Crystal & Space group & Functional & Result \\
\hline
RhKP$_4$O$_{12}$ & C2/m, No. 12 & r2SCAN & mean Bader atomic volume of potassium 20.4 Å3; mean Bader atomic volume of rhodium 11.7 Å3; mean Bader atomic volume of phosphorus 2.9 Å3; mean Bader atomic volume of oxygen 16.1 Å3 \\
Sn$_4$CuRh$_3$La$_2$ & P$\bar{4}$m2, No. 115 & r2SCAN & 5d-projected local density of states at the Fermi level per eV per lanthanum atom 0.85; 4f-projected local density of states at the Fermi level per eV per lanthanum atom 0.10; 4d-projected local density of states at the Fermi level per eV per rhodium atom 0.65; 3d-projected local density of states at the Fermi level per eV per copper atom 0.14; 5s-projected local density of states at the Fermi level per eV per tin atom 0.049; 5p-projected local density of states at the Fermi level per eV per tin atom 0.50 \\
Zn$_4$PdCa & F$\bar{4}$3m, No. 216 & r2SCAN & average volume per atom 15.8 Å³ per atom \\
Ga$_5$Sc$_4$Ca & P4/mmm, No. 123 & r2SCAN & ΔE$_f$ -0.60 eV atom⁻¹ \\
LaSiAs$_3$ & Pbca, No. 61 & r2SCAN & absorption cross section per unit volume of a small sphere in water from 400 to 700 nm 8.1 μm²/μm³; absorption cross section per unit volume of a small sphere in water from 700 to 1350 nm 12 μm²/μm³ \\
Co$_5$NbTi$_6$ & Immm, No. 71 & r2SCAN & density of states at the Fermi level 0.48 per eV per atom \\
Sr$_4$P$_2$BrCl & P2/m, No. 10 & r2SCAN+rVV10 & compression modulus 35 GPa \\
Zr3Ti3GeSi2 & P-62m & r2SCAN & density of states at the Fermi level 0.57 per eV per atom \\